Relaxed structures from a DFT study of these cases:
- MoCl5 adsorbed on a full inhibitor layer of pinacolborane (bound by HBpin → BC6H12O2* + ½ H2; 2.7 per nm²) on bare W(110)
- the reaction MoCl5 → MoCl4* + Cl* at a full inhibitor layer of pinacolborane (bound by HBpin → BC6H12O2* + ½ H2; 2.7 per nm²) on bare W(110)
- the reaction MoCl5 → MoCl5* (between the inhibitors) at a full inhibitor layer of pinacolborane (bound by HBpin → BC6H12O2* + ½ H2; 2.7 per nm²) on bare W(110)
- the reaction [C6H12BO2]* + MoCl5 → Cl* + [C6H12BO2]MoCl4* at a full inhibitor layer of pinacolborane (bound by HBpin → BC6H12O2* + ½ H2; 2.7 per nm²) on bare W(110)
- MoCl5 adsorbed on a full inhibitor layer of pinacolborane (bound by HBpin → BC6H12O2* + ½ H2; 2.7 per nm²), less one molecule per cell, on bare W(110)
- the reaction MoCl5 → MoCl4* + Cl* at a full inhibitor layer of pinacolborane (bound by HBpin → BC6H12O2* + ½ H2; 2.7 per nm²), less one molecule per cell, on bare W(110)

They can include metastable forms and reference structures, such as a clean host or a free molecule. Learned potentials proposed many of the starting structures, and made any amorphous part.

A slab (B4C24Cl5H48MoO8W84, net moment 2 μB), relaxed in r2SCAN+rVV10 with the first 42 atoms held:
174
Lattice="12.9382 0 0 -5.9863 11.47 0 0 0 30" pbc="T T F"
W 3.862 0.273 6
W 11.586 0.819 6
W 6.373 1.365 6
W 1.159 1.912 6
W 8.883 2.458 6
W 3.669 3.004 6
W -1.545 3.55 6
W 6.179 4.096 6
W 0.965 4.643 6
W 8.69 5.189 6
W 3.476 5.735 6
W -1.738 6.281 6
W 5.986 6.827 6
W 0.772 7.374 6
W 8.497 7.92 6
W 3.283 8.466 6
W -1.931 9.012 6
W 5.793 9.558 6
W 0.579 10.104 6
W -4.635 10.651 6
W 3.09 11.197 6
W 0 0 8.235
W 7.724 0.546 8.235
W 2.51 1.092 8.235
W 10.235 1.639 8.235
W 5.021 2.185 8.235
W -0.193 2.731 8.235
W 7.531 3.277 8.235
W 2.317 3.823 8.235
W 10.042 4.37 8.235
W 4.828 4.916 8.235
W -0.386 5.462 8.235
W 7.338 6.008 8.235
W 2.124 6.554 8.235
W -3.09 7.101 8.235
W 4.635 7.647 8.235
W -0.579 8.193 8.235
W 7.145 8.739 8.235
W 1.931 9.285 8.235
W -3.283 9.832 8.235
W 4.441 10.378 8.235
W -0.772 10.924 8.235
W 6.386 1.357 10.449
W 0.544 10.104 10.445
W 3.855 0.277 10.501
W 11.579 0.808 10.477
W 1.17 1.926 10.478
W 8.89 2.467 10.479
W 3.667 3.008 10.483
W -1.544 3.538 10.459
W 6.176 4.087 10.489
W 0.964 4.657 10.462
W 8.691 5.185 10.476
W 3.476 5.739 10.493
W -1.726 6.27 10.459
W 5.988 6.808 10.464
W 0.771 7.382 10.468
W 8.487 7.937 10.452
W 3.291 8.47 10.483
W -1.939 9.007 10.493
W 5.787 9.559 10.484
W -4.629 10.668 10.468
W 3.085 11.193 10.47
W 0.012 0 12.63
W 7.725 0.564 12.604
W 10.249 1.604 12.636
W -0.178 2.709 12.606
W 7.525 3.271 12.648
W -0.351 5.468 12.574
W -3.107 7.065 12.618
W 7.166 8.749 12.56
W 1.891 9.311 12.611
W -0.751 10.931 12.636
W 2.519 1.081 12.665
W 4.98 2.213 12.71
W 2.283 3.862 12.685
W 10.087 4.322 12.702
W 4.852 4.927 12.658
W 7.336 6.013 12.655
W 2.146 6.612 12.668
W 4.648 7.601 12.674
W -0.589 8.166 12.722
W -3.297 9.861 12.731
W 4.462 10.403 12.712
B -2.477 8.15 14.433
B 3.043 8.588 14.432
B 9.374 5.94 14.518
O 4.458 9.033 14.477
B 3.833 2.846 14.627
H 7.887 3.33 14.748
O 2.793 3.857 14.733
O 10.246 4.83 14.836
H -1.024 10.909 14.78
O -3.287 9.159 15.005
O -1.22 8.124 15.074
H 0.548 10.08 15.199
H 9.511 2.26 15.345
H 0.278 3.23 15.29
H 6.49 4.256 15.421
O 8.362 5.973 15.467
H 6.634 7.826 15.479
H 6.723 10.213 15.605
C -0.429 10.386 15.567
C 7.428 3.768 15.664
O 2.652 8.388 15.737
H 3.29 0.163 15.828
H 1.301 1.856 15.76
H 0.906 5.529 15.772
H 5.263 11.204 15.793
O 4.069 2.411 15.913
H 5.176 6.918 15.884
C 4.936 9.064 15.929
H 2.963 11.035 15.936
C 0.999 2.868 16.036
H 11.098 2.496 16.091
C 2.174 3.822 16.083
C 5.752 7.813 16.124
C -1.187 9.201 16.11
C 5.771 10.303 16.137
C 10.04 2.75 16.168
C 9.871 4.253 16.16
H 7.24 2.913 16.31
C 8.4 4.748 16.284
H 2.537 5.949 16.286
C -2.698 9.521 16.322
H -0.3 11.15 16.335
H 4.645 4.973 16.435
C 1.735 5.227 16.42
C -2.994 10.961 16.631
C 3.559 9.072 16.661
H -4.065 11.078 16.809
C 3.383 3.272 16.89
H -1.093 4.626 16.879
C 3.003 10.471 16.874
H 0.498 2.839 17.005
H 0.559 8.406 17.031
H 9.659 2.351 17.114
H -3.226 7.571 17.104
C -2.115 4.883 17.156
H -2.197 5.968 17.161
H 6.098 7.748 17.158
H 5.981 10.411 17.206
C 4.366 4.356 17.292
C -3.381 8.622 17.334
C -0.468 8.636 17.316
H -4.455 8.812 17.307
H 1.988 10.383 17.259
H 1.389 5.274 17.456
H -2.46 11.25 17.539
H 3.582 11.033 17.608
H 5.259 3.877 17.689
C 7.974 5.09 17.696
H 6.938 5.428 17.692
H -0.942 7.721 17.67
H 3.867 7.263 17.812
Cl 6.502 1.351 17.946
H 2.308 1.656 17.871
C 3.573 8.3 17.964
C 2.981 2.473 18.111
H 3.944 4.996 18.068
H 8.591 5.88 18.12
H -0.466 9.363 18.133
H -2.31 4.503 18.16
H 8.049 4.206 18.335
H -3.012 8.836 18.338
H 2.579 8.324 18.41
H 3.864 2.059 18.598
H 4.258 8.765 18.675
H 2.48 3.132 18.824
Cl 9.163 1.843 19.746
Mo 7.039 0.766 20.09
Cl -1.078 11.144 20.193
Cl 2.098 10.288 20.576
Cl 6.491 2.193 21.732

A slab (B4C24Cl5H48MoO8W84, net moment 2 μB), relaxed in r2SCAN+rVV10 with the first 42 atoms held:
174
Lattice="12.9382 0 0 -5.9863 11.47 0 0 0 30" pbc="T T F"
W 3.862 0.273 6
W 11.586 0.819 6
W 6.373 1.365 6
W 1.159 1.912 6
W 8.883 2.458 6
W 3.669 3.004 6
W -1.545 3.55 6
W 6.179 4.096 6
W 0.965 4.643 6
W 8.69 5.189 6
W 3.476 5.735 6
W -1.738 6.281 6
W 5.986 6.827 6
W 0.772 7.374 6
W 8.497 7.92 6
W 3.283 8.466 6
W -1.931 9.012 6
W 5.793 9.558 6
W 0.579 10.104 6
W -4.635 10.651 6
W 3.09 11.197 6
W 0 0 8.235
W 7.724 0.546 8.235
W 2.51 1.092 8.235
W 10.235 1.639 8.235
W 5.021 2.185 8.235
W -0.193 2.731 8.235
W 7.531 3.277 8.235
W 2.317 3.823 8.235
W 10.042 4.37 8.235
W 4.828 4.916 8.235
W -0.386 5.462 8.235
W 7.338 6.008 8.235
W 2.124 6.554 8.235
W -3.09 7.101 8.235
W 4.635 7.647 8.235
W -0.579 8.193 8.235
W 7.145 8.739 8.235
W 1.931 9.285 8.235
W -3.283 9.832 8.235
W 4.441 10.378 8.235
W -0.772 10.924 8.235
W 6.385 1.357 10.45
W 0.544 10.105 10.444
W 3.855 0.277 10.5
W 11.579 0.807 10.477
W 1.169 1.926 10.477
W 8.89 2.467 10.479
W 3.666 3.008 10.483
W -1.544 3.537 10.46
W 6.175 4.087 10.489
W 0.963 4.657 10.461
W 8.691 5.185 10.477
W 3.476 5.739 10.492
W -1.726 6.27 10.459
W 5.988 6.807 10.465
W 0.772 7.382 10.468
W 8.487 7.937 10.453
W 3.29 8.47 10.483
W -1.939 9.007 10.494
W 5.787 9.559 10.483
W -4.63 10.668 10.468
W 3.085 11.193 10.47
W 7.727 0.564 12.604
W 10.249 1.605 12.636
W -0.18 2.708 12.605
W 7.524 3.27 12.649
W -0.351 5.469 12.572
W -3.107 7.066 12.617
W 7.166 8.75 12.56
W 1.893 9.311 12.61
W -0.75 10.932 12.637
W -5.975 11.469 12.629
W 2.519 1.081 12.664
W 4.98 2.214 12.709
W 2.282 3.861 12.684
W 10.086 4.321 12.701
W 4.852 4.926 12.657
W 7.337 6.013 12.655
W 2.144 6.612 12.667
W 4.646 7.603 12.675
W -0.589 8.167 12.722
W -3.298 9.862 12.73
W 4.462 10.402 12.713
B -2.48 8.152 14.431
B 3.043 8.605 14.434
B 9.371 5.942 14.516
O 4.461 9.03 14.48
B 3.825 2.844 14.623
H 7.889 3.332 14.743
O 2.793 3.863 14.731
O 10.242 4.834 14.838
H -1.039 10.915 14.775
O -3.293 9.16 15.001
O -1.225 8.129 15.075
H 0.537 10.094 15.197
H 0.272 3.256 15.285
H 9.507 2.266 15.355
H 6.486 4.253 15.411
O 8.356 5.976 15.462
H 6.608 7.788 15.491
H 6.742 10.177 15.612
C -0.442 10.396 15.563
C 7.426 3.769 15.658
O 2.646 8.412 15.738
H 3.273 0.167 15.825
H 1.282 1.872 15.755
H 0.917 5.548 15.77
H 5.299 11.194 15.786
O 4.055 2.403 15.909
H 5.133 6.911 15.903
C 4.935 9.059 15.934
H 2.993 11.057 15.917
C 0.989 2.887 16.032
H 11.096 2.505 16.097
C 2.172 3.83 16.079
C 5.728 7.796 16.138
C -1.196 9.209 16.108
C 5.789 10.286 16.139
C 10.037 2.758 16.175
C 9.865 4.26 16.163
H 7.238 2.914 16.304
C 8.392 4.752 16.28
H 2.553 5.955 16.28
C -2.709 9.525 16.318
H -0.318 11.163 16.328
H 4.656 4.955 16.429
C 1.745 5.239 16.417
C -3.009 10.964 16.627
C 3.556 9.092 16.661
H -4.081 11.078 16.804
C 3.377 3.27 16.886
H -1.101 4.643 16.883
C 3.016 10.5 16.859
H 0.488 2.863 17.001
H 0.553 8.429 17.035
H 9.658 2.361 17.122
H -3.234 7.573 17.099
C -2.124 4.893 17.161
H -2.213 5.977 17.17
H 6.073 7.731 17.171
H 1.996 10.427 17.234
H 5.995 10.397 17.208
C 4.368 4.345 17.288
C -3.39 8.624 17.329
C -0.477 8.651 17.317
H -4.464 8.812 17.302
H 1.402 5.29 17.454
H -2.476 11.254 17.536
H 3.595 11.059 17.596
H 5.256 3.859 17.69
C 7.962 5.094 17.691
H 6.923 5.423 17.685
H -0.945 7.734 17.671
H 3.829 7.287 17.827
Cl 6.491 1.351 17.941
H 2.285 1.665 17.867
C 3.554 8.33 17.97
C 2.968 2.474 18.106
H 3.952 4.993 18.06
H 8.572 5.891 18.113
H -0.481 9.38 18.132
H -2.319 4.508 18.163
H 8.043 4.212 18.333
H -3.022 8.837 18.334
H 2.561 8.377 18.415
H 3.846 2.05 18.592
H 4.248 8.788 18.678
H 2.474 3.138 18.821
Cl 9.143 1.879 19.745
Mo 7.024 0.789 20.092
Cl -1.089 11.162 20.201
Cl 2.094 10.32 20.588
Cl 6.469 2.223 21.727

A slab (B4C24Cl5H48MoO8W84, net moment 0.2 μB), relaxed in r2SCAN+rVV10 with the first 42 atoms held:
174
Lattice="12.9382 0 0 -5.9863 11.47 0 0 0 30" pbc="T T F"
W 3.862 0.273 6
W 11.586 0.819 6
W 6.373 1.365 6
W 1.159 1.912 6
W 8.883 2.458 6
W 3.669 3.004 6
W -1.545 3.55 6
W 6.179 4.096 6
W 0.965 4.643 6
W 8.69 5.189 6
W 3.476 5.735 6
W -1.738 6.281 6
W 5.986 6.827 6
W 0.772 7.374 6
W 8.497 7.92 6
W 3.283 8.466 6
W -1.931 9.012 6
W 5.793 9.558 6
W 0.579 10.104 6
W -4.635 10.651 6
W 3.09 11.197 6
W 0 0 8.235
W 7.724 0.546 8.235
W 2.51 1.092 8.235
W 10.235 1.639 8.235
W 5.021 2.185 8.235
W -0.193 2.731 8.235
W 7.531 3.277 8.235
W 2.317 3.823 8.235
W 10.042 4.37 8.235
W 4.828 4.916 8.235
W -0.386 5.462 8.235
W 7.338 6.008 8.235
W 2.124 6.554 8.235
W -3.09 7.101 8.235
W 4.635 7.647 8.235
W -0.579 8.193 8.235
W 7.145 8.739 8.235
W 1.931 9.285 8.235
W -3.283 9.832 8.235
W 4.441 10.378 8.235
W -0.772 10.924 8.235
W 8.473 7.918 10.426
W 3.894 0.291 10.49
W 11.566 0.834 10.467
W 6.391 1.363 10.465
W 1.156 1.906 10.492
W 8.875 2.465 10.469
W 3.667 2.984 10.493
W -1.552 3.562 10.469
W 6.17 4.083 10.503
W 0.957 4.62 10.49
W 8.683 5.195 10.475
W 3.469 5.718 10.471
W -1.714 6.276 10.452
W 5.976 6.815 10.46
W 0.781 7.384 10.478
W 3.284 8.472 10.477
W -1.926 9.007 10.465
W 5.791 9.554 10.46
W 0.577 10.1 10.478
W -4.607 10.652 10.457
W 3.09 11.195 10.481
W 7.743 0.552 12.636
W 10.22 1.618 12.62
W 7.52 3.258 12.647
W 10.018 4.403 12.622
W -0.432 5.509 12.632
W 2.147 6.564 12.612
W -3.061 7.148 12.574
W 4.62 7.604 12.603
W 7.101 8.722 12.598
W -3.294 9.813 12.618
W -0.703 10.951 12.589
W 6.93 11.461 12.577
W 2.542 1.087 12.725
W 2.329 3.859 12.652
W 4.806 4.888 12.663
W 7.305 6.033 12.681
W -0.498 8.204 12.675
W 2.015 9.278 12.716
W 4.39 10.337 12.745
W 4.99 2.222 12.846
W -0.227 2.749 12.764
B 9.216 6.061 14.379
O -0.797 6.753 14.578
B -2.116 7.413 14.566
Cl 6.347 10.129 14.597
H 7.263 3.548 14.706
Mo 0.694 0.976 14.772
Cl 1.13 3.403 14.776
O 7.921 6.453 14.824
Cl -3.246 11.023 14.831
Cl 11.342 2.081 14.888
H -0.281 9.39 14.865
B 3.11 9.988 14.922
H 5.897 5.049 15.089
H 8.72 2.583 15.247
B 4.604 2.653 15.238
O 9.66 4.978 15.165
H 1.558 5.907 15.32
H 1.666 7.673 15.423
C 7.962 3.304 15.541
O 2.902 11.18 15.59
O 3.774 3.605 15.837
O -2.264 8.027 15.794
O 3.422 8.979 15.823
C 1.243 6.79 15.89
C -0.253 6.809 15.98
C -0.3 9.361 15.967
C 8.592 4.565 16.089
C 6.171 5.442 16.072
C 7.622 5.799 16.099
O 5.21 1.904 16.247
H -0.538 4.684 16.158
H 7.291 2.825 16.252
H 5.544 6.313 16.265
H 0.738 9.425 16.274
H -0.838 10.252 16.293
C -0.972 8.104 16.463
C -0.768 5.592 16.71
H 5.956 4.67 16.794
H -1.839 5.647 16.83
H 1.674 6.684 16.884
H 11.063 0.43 16.967
H 7.364 7.736 16.95
H 5.702 9.869 17.023
C 3.092 11.013 17.036
H 1.841 2.231 17.079
Cl 0.551 0.287 17.151
H 7.405 0.825 17.238
C 7.934 6.832 17.168
H 8.989 7.105 17.17
C 3.544 9.513 17.183
H 9.738 1.543 17.332
C 3.656 3.415 17.284
H 10.043 3.558 17.301
H 3.2 0.594 17.397
H 1.585 3.95 17.415
C 9.211 4.247 17.441
H 3.525 5.543 17.405
C 10.121 0.537 17.492
H 5.216 8.247 17.541
C 4.647 2.221 17.562
C 2.217 3.085 17.623
C 4.987 9.311 17.616
H -0.297 5.531 17.693
H 1.002 10.651 17.662
C 1.788 11.393 17.721
H 1.641 8.67 17.861
C 3.917 4.738 18.028
H 9.577 5.13 17.957
C -1.232 8.172 17.956
H 4.755 0.17 18.13
C 3.987 0.943 18.061
H 8.472 3.764 18.083
H 6.387 3.393 18.196
H 7.645 6.468 18.156
H 3.069 7.699 18.238
C 2.684 8.716 18.153
H -1.805 9.077 18.168
H 4.947 4.971 18.271
H -1.803 7.315 18.309
H -0.296 8.217 18.517
H 10.319 0.416 18.559
C 5.742 2.592 18.554
H 2.126 2.855 18.687
H 5.123 9.612 18.657
H 7.961 0.137 18.776
H 6.361 1.73 18.783
H 3.36 4.735 18.966
H 3.555 1.078 19.054
H 2.741 9.177 19.141
H 5.283 2.929 19.486

A slab (B4C24Cl5H48MoO8W84), relaxed in r2SCAN+rVV10 with the first 42 atoms held:
174
Lattice="12.9382 0 0 -5.9863 11.47 0 0 0 30" pbc="T T F"
W 3.862 0.273 6
W 11.586 0.819 6
W 6.373 1.365 6
W 1.159 1.912 6
W 8.883 2.458 6
W 3.669 3.004 6
W -1.545 3.55 6
W 6.179 4.096 6
W 0.965 4.643 6
W 8.69 5.189 6
W 3.476 5.735 6
W -1.738 6.281 6
W 5.986 6.827 6
W 0.772 7.374 6
W 8.497 7.92 6
W 3.283 8.466 6
W -1.931 9.012 6
W 5.793 9.558 6
W 0.579 10.104 6
W -4.635 10.651 6
W 3.09 11.197 6
W 0 0 8.235
W 7.724 0.546 8.235
W 2.51 1.092 8.235
W 10.235 1.639 8.235
W 5.021 2.185 8.235
W -0.193 2.731 8.235
W 7.531 3.277 8.235
W 2.317 3.823 8.235
W 10.042 4.37 8.235
W 4.828 4.916 8.235
W -0.386 5.462 8.235
W 7.338 6.008 8.235
W 2.124 6.554 8.235
W -3.09 7.101 8.235
W 4.635 7.647 8.235
W -0.579 8.193 8.235
W 7.145 8.739 8.235
W 1.931 9.285 8.235
W -3.283 9.832 8.235
W 4.441 10.378 8.235
W -0.772 10.924 8.235
W 8.494 7.91 10.425
W 3.867 0.276 10.5
W 11.568 0.833 10.45
W 6.377 1.347 10.461
W 1.161 1.912 10.48
W 8.871 2.47 10.459
W 3.665 2.998 10.481
W -1.545 3.557 10.46
W 6.171 4.095 10.484
W 0.977 4.635 10.463
W 8.688 5.189 10.477
W 3.487 5.753 10.481
W -1.723 6.256 10.462
W 5.985 6.83 10.483
W 0.793 7.385 10.498
W 3.293 8.471 10.485
W -1.913 8.995 10.459
W 5.778 9.57 10.468
W 0.571 10.097 10.47
W -4.628 10.65 10.478
W 3.078 11.179 10.51
W 7.63 0.539 12.616
W 10.242 1.686 12.601
W -0.164 2.773 12.635
W 7.499 3.253 12.634
W 2.344 3.857 12.609
W -0.394 5.412 12.637
W 2.194 6.62 12.638
W -3.038 7.074 12.634
W -0.517 8.198 12.631
W 7.176 8.763 12.635
W -3.296 9.759 12.638
W 6.93 11.457 12.585
W 4.917 2.244 12.743
W 10.025 4.32 12.671
W 4.828 4.928 12.652
W 7.32 5.976 12.669
W 4.636 7.659 12.678
W 4.372 10.406 12.691
W -0.791 10.942 12.663
W 2.507 1.13 12.753
W 1.94 9.341 12.827
B 9.138 5.915 14.389
O -0.686 6.441 14.533
Cl 0.661 1.336 14.649
B -1.996 7.087 14.603
Mo -4.889 10.23 14.595
Cl 10.473 0.465 14.713
H 7.131 3.441 14.672
Cl -2.387 10.79 14.744
Cl 5.925 8.667 14.786
O 7.86 6.306 14.864
B 4.162 2.449 14.971
O 9.58 4.798 15.131
H 8.559 2.409 15.199
H 1.634 7.393 15.193
B 2.391 9.918 15.182
H 1.83 5.614 15.256
H -0.125 8.978 15.309
C 7.831 3.159 15.498
O 3.004 2.966 15.566
H 5.734 4.571 15.588
H 0.055 4.174 15.709
C 1.389 6.487 15.754
C -0.097 6.294 15.89
H 5.576 6.301 15.934
O -2.159 7.485 15.908
O 3.244 9.09 15.903
O 5.006 1.962 15.959
O 1.844 10.872 16.047
C 8.512 4.378 16.065
C 7.578 5.634 16.143
H 7.134 2.703 16.2
C 6.093 5.384 16.22
H -1.502 4.722 16.342
C -0.432 4.9 16.365
C -0.236 8.762 16.377
C -0.885 7.428 16.606
H 1.867 6.577 16.725
H 0.754 8.786 16.808
H -0.848 9.55 16.809
H 5.267 10.566 16.843
H 9.979 0.831 17.029
C 3.067 2.841 17.028
Cl -4.773 10.008 17.005
H 3.332 0.064 17.109
H 3.828 4.877 17.088
H 8.99 6.958 17.132
H 1.674 1.151 17.186
H 9.871 3.2 17.235
C 7.962 6.617 17.232
H 7.323 7.495 17.157
C 4.366 1.99 17.266
H 0.933 2.75 17.263
H 5.829 5.176 17.253
C 3.396 9.526 17.283
C 9.181 4.031 17.381
H -0.062 4.755 17.381
C 2.448 10.777 17.384
C 1.807 2.166 17.547
H 2.135 4.698 17.522
H 5.457 8.945 17.488
C 4.855 9.851 17.55
H 8.405 1.42 17.553
C 3.118 4.245 17.613
H -0.956 11.468 17.562
C 4.104 0.554 17.689
C 9.137 0.627 17.679
H 9.728 4.881 17.781
H 3.637 7.495 17.905
H 5.617 3.607 18.047
H 8.429 3.728 18.112
C -1.143 7.184 18.077
H 7.816 6.168 18.216
H -1.681 6.253 18.248
H 1.987 8.078 18.162
C 3.037 8.358 18.2
H 6.25 1.981 18.284
C 5.341 2.583 18.274
H 0.731 9.806 18.407
H 6.785 0.087 18.525
H -1.738 8.007 18.476
C 1.4 10.653 18.49
H 1.843 2.127 18.639
H -0.199 7.14 18.627
H 4.977 10.256 18.557
H 3.807 0.503 18.739
H 9.487 0.652 18.713
H 3.371 4.219 18.674
H 3.283 8.599 19.236
H 4.914 2.555 19.278
H 1.921 10.576 19.448

A slab (B4C24Cl5H48MoO8W84, net moment 0.6 μB), relaxed in r2SCAN+rVV10 with the first 42 atoms held:
174
Lattice="12.9382 0 0 -5.9863 11.47 0 0 0 30" pbc="T T F"
W 3.862 0.273 6
W 11.586 0.819 6
W 6.373 1.365 6
W 1.159 1.912 6
W 8.883 2.458 6
W 3.669 3.004 6
W -1.545 3.55 6
W 6.179 4.096 6
W 0.965 4.643 6
W 8.69 5.189 6
W 3.476 5.735 6
W -1.738 6.281 6
W 5.986 6.827 6
W 0.772 7.374 6
W 8.497 7.92 6
W 3.283 8.466 6
W -1.931 9.012 6
W 5.793 9.558 6
W 0.579 10.104 6
W -4.635 10.651 6
W 3.09 11.197 6
W 0 0 8.235
W 7.724 0.546 8.235
W 2.51 1.092 8.235
W 10.235 1.639 8.235
W 5.021 2.185 8.235
W -0.193 2.731 8.235
W 7.531 3.277 8.235
W 2.317 3.823 8.235
W 10.042 4.37 8.235
W 4.828 4.916 8.235
W -0.386 5.462 8.235
W 7.338 6.008 8.235
W 2.124 6.554 8.235
W -3.09 7.101 8.235
W 4.635 7.647 8.235
W -0.579 8.193 8.235
W 7.145 8.739 8.235
W 1.931 9.285 8.235
W -3.283 9.832 8.235
W 4.441 10.378 8.235
W -0.772 10.924 8.235
W -1.545 3.547 10.447
W 0.546 10.098 10.441
W 3.875 0.288 10.46
W 11.596 0.82 10.481
W 6.379 1.365 10.464
W 1.176 1.904 10.454
W 8.881 2.47 10.48
W 3.669 3.016 10.482
W 6.173 4.086 10.502
W 0.971 4.651 10.475
W 8.679 5.217 10.457
W 3.496 5.751 10.486
W -1.73 6.3 10.496
W 5.978 6.808 10.475
W 0.766 7.371 10.497
W 8.491 7.925 10.453
W 3.282 8.458 10.481
W -1.942 8.995 10.508
W 5.783 9.552 10.47
W -4.628 10.66 10.467
W 3.093 11.198 10.465
W 7.688 0.538 12.601
W 2.532 1.108 12.618
W 7.558 3.342 12.642
W 2.358 3.877 12.586
W 10.01 4.391 12.636
W -0.384 5.394 12.628
W 7.326 5.992 12.644
W 7.181 8.725 12.571
W 1.877 9.366 12.594
W -3.297 9.814 12.623
W -0.807 10.901 12.571
W 6.928 11.376 12.611
W 10.247 1.615 12.714
W -0.177 2.757 12.691
W 4.819 4.933 12.733
W 2.163 6.622 12.728
W 4.621 7.626 12.679
W 4.482 10.395 12.679
W 4.969 2.235 12.781
W -3.132 7.088 12.818
W -0.592 8.203 12.86
B 3.008 8.592 14.395
Cl 0.851 1.237 14.469
Cl 6.855 1.874 14.525
O 4.421 9.045 14.466
Mo -1.711 3.496 14.607
Cl 0.537 6.473 14.592
B 4.263 3.313 14.797
B -2.639 8.174 14.776
B 9.492 6.008 14.888
H -1.07 11.269 14.89
O -1.279 8.584 14.959
H -3.207 10.92 14.962
H 0.509 10.437 15.143
Cl 10.123 1.498 15.214
H 6.443 7.602 15.466
O 3.615 2.381 15.609
O 4.688 4.392 15.574
C -0.436 10.717 15.611
O -2.533 5.224 15.707
O 8.353 6.207 15.652
O 2.617 8.385 15.719
H 6.797 9.905 15.663
H 4.897 6.83 15.836
H 2.838 10.964 15.77
H 8.197 3.59 15.93
H 2.066 4.572 15.861
O -3.318 8.575 15.929
C 4.88 8.996 15.909
H 5.489 11.084 15.87
C 5.547 7.669 16.086
C -1.111 9.474 16.119
C -3.238 10.907 16.059
H 6.687 4.444 16.216
C 5.856 10.11 16.179
H 2.879 6.073 16.292
H 3.236 0.343 16.393
Cl -0.189 3.611 16.445
H -4.285 10.929 16.361
H -0.214 11.416 16.413
C 2.66 5.062 16.63
C 3.502 9.096 16.62
C -2.6 9.651 16.58
C 7.652 4.199 16.65
H 0.762 8.607 16.651
C 2.979 10.516 16.752
C 3.951 4.312 16.857
C 8.423 5.472 16.901
H 5.894 2.289 17.033
C 3.766 2.792 17.011
C 9.919 5.161 17.115
H 5.871 7.598 17.12
C -0.194 8.808 17.127
H 1.629 2.604 17.303
H 9.839 2.962 17.284
H 6.061 10.139 17.255
H 2.013 10.493 17.254
H 3.656 11.141 17.335
H -2.407 7.176 17.392
H 2.052 5.116 17.535
H -0.59 7.874 17.503
H 4.8 1.024 17.62
C 4.986 2.096 17.601
H 7.512 3.611 17.557
C 2.553 2.41 17.834
H -1.173 5.944 17.756
C -2.226 6.211 17.844
C 10.084 3.845 17.867
H 4.855 5.97 17.883
H 3.642 7.361 17.916
C 4.709 4.906 18.022
H 6.806 6.329 18.043
H 8.274 7.316 18.001
C 3.47 8.429 17.982
H -0.035 9.483 17.971
H 2.584 1.356 18.112
C 7.886 6.3 18.051
C -2.802 9.611 18.089
H 5.672 4.443 18.19
H -1.85 3.735 18.258
H -3.872 9.643 18.299
H 2.491 8.585 18.437
H -2.351 10.502 18.533
H 5.137 2.408 18.635
H -2.374 8.74 18.576
H 4.223 8.874 18.637
H 9.391 3.889 18.712
H 2.548 2.991 18.761
H 4.101 4.773 18.921
H -2.491 6.25 18.903
H 8.188 5.851 19.001
